Crystal  Symmetry  Case  Functional  Remark  Lattice thermal conductivity reduction at 300 K [%]  Thermal resistivity increment ΔW (300 K) [m K/kW]
zinc-blende InP  F-43m  interstitial Al, charge +3, no free-carrier scattering, 1e20 defects/cm³  PBEsol (partly with r2SCAN force constants) + T-matrix and Boltzmann transport  the same calculation in r2SCAN missed its lab check on dopants that give free carriers; the defect's scattering is probably a little low  61  31
cubic C  No. 227  S at a substitutional site (S_C), +2 charge state, 1 × 10²⁰ defects per cm³, excluding phonon scattering by free carriers  r2SCAN + T-matrix and Boltzmann transport  this method missed its lab check on dopants that give free carriers  59  0.61
β-CSi  -  Ge substituting for C (Ge_C), q = +2, S = 2/2, without phonon–carrier scattering, n_def = 1×10²⁰ cm⁻³  PBEsol (partly with r2SCAN force constants) + T-matrix and Boltzmann transport  the same calculation in r2SCAN missed its lab check on dopants that give free carriers; the defect's scattering is probably a little low; leaves out scattering by the defect's spin or reorientation; may not be converged in the phonon mesh; rough, as its electronic state depends on the k-points  64  3.7
AsGa  -  Zn interstitial (Zn_i), +2 charge state, 1 × 10²⁰ defects per cm³, excluding phonon scattering by free carriers  r2SCAN + T-matrix and Boltzmann transport  this method missed its lab check on dopants that give free carriers; the defect's scattering is probably a little low  43  18
InN  -  H interstitial (H_i), q = +1, defect density 1×10²⁰ cm⁻³, without phonon-carrier scattering, orientational average  PBEsol (partly with r2SCAN force constants) + T-matrix and Boltzmann transport  the same calculation in r2SCAN missed its lab check on dopants that give free carriers; the defect's scattering is probably a little low; from a small supercell, whose images affect the defect strongly; the host's gap nearly or wholly closes in this functional; rough, as an atom is too loosely held to be harmonic  47  7.8
BN  F-43m  W on B's site, charge +1, 2 unpaired electrons, no free-carrier scattering, 1e20 defects/cm³  HSE06 (partly with r2SCAN force constants) + T-matrix and Boltzmann transport  the same calculation in r2SCAN missed its lab check on dopants that give free carriers; the defect's scattering is probably a little low; leaves out scattering by the defect's spin or reorientation; from a small supercell, whose images affect the defect strongly  67  2.2
AlN  -  P substituting for Al (P_Al), off-centre P configuration, q = -2, n_def = 1 × 10^20 cm^-3, phonon–electron scattering omitted, directional avg.  PBEsol (partly with r2SCAN force constants) + T-matrix and Boltzmann transport  the same calculation in r2SCAN missed its lab check on dopants that give free carriers; the defect's scattering is probably a little low  73  8.7
bixbyite In2O3  No. 206  vanadium substituting for In, indium site of C2 point symmetry, charge q = +2, scattering from mobile carriers omitted, [defect] = 1 × 10²⁶ m⁻³  HSE06 (partly with r2SCAN force constants) + T-matrix and Boltzmann transport  the same calculation in r2SCAN missed its lab check on dopants that give free carriers; the defect's scattering is probably a little low  19  18
AlAs  -  Si substituting for Al (Si_Al), +1 charge state, 1 × 10²⁰ defects per cm³, excluding phonon scattering by free carriers  r2SCAN + T-matrix and Boltzmann transport  this method missed its lab check on dopants that give free carriers; the defect's scattering is probably a little low  25  3.3
c-AsB  -  Sn substituting for B (Sn_B), +1 charge state, 1 × 10²⁰ defects per cm³, excluding phonon scattering by free carriers  r2SCAN + T-matrix and Boltzmann transport  this method missed its lab check on dopants that give free carriers  90  6.5
β-Ga2O3  C2/m  Ca on Ga's site, octahedral Ga site, charge -1, no free-carrier scattering, 1e20 defects/cm³, averaged over directions  PBEsol (partly with r2SCAN force constants) + T-matrix and Boltzmann transport  the same calculation in r2SCAN missed its lab check on dopants that give free carriers; the defect's scattering is probably a little low; probably a little high, from the phonon mesh  11  7.1
zinc-blende GaP  F-43m  Ge on Ga's site, charge +1, no free-carrier scattering, 1e20 defects/cm³  r2SCAN + T-matrix and Boltzmann transport  this method missed its lab check on dopants that give free carriers; the defect's scattering is probably a little low  7.5  0.78
ZnInGaO4  R3m  Fe on In's site, ordered model, charge +2, 3 unpaired electrons, no free-carrier scattering, 1e20 defects/cm³, averaged over directions  HSE06 (partly with r2SCAN force constants) + T-matrix and Boltzmann transport  the same calculation in r2SCAN missed its lab check on dopants that give free carriers; the defect's scattering is probably a little low; leaves out scattering by the defect's spin or reorientation; the change in the bonds probably reaches beyond the atoms calculated; the real, disordered material conducts heat much less well; probably a little high, from the phonon mesh  18  8.9
corundum (Al2O3)  -  Ta substituting for Al (Ta_Al), q = +2, defect density 1×10²⁰ cm⁻³, without phonon-carrier scattering, orientational average  HSE06 (partly with r2SCAN force constants) + T-matrix and Boltzmann transport  the same calculation in r2SCAN missed its lab check on dopants that give free carriers; the defect's scattering is probably a little low; may not be converged in the phonon mesh  35  14
Si  -  Te at a substitutional site (Te_Si), +2 charge state, 1 × 10²⁰ defects per cm³, excluding phonon scattering by free carriers  HSE06 (partly with r2SCAN force constants) + T-matrix and Boltzmann transport  the same calculation in r2SCAN missed its lab check on dopants that give free carriers  58  8.0
Ge  -  W at a substitutional site (W_Ge), 1×10^20 uncharged defects per cm³, each with 2 unpaired electrons  r2SCAN + T-matrix and Boltzmann transport  this method missed its lab check; leaves out scattering by the defect's spin or reorientation  40  11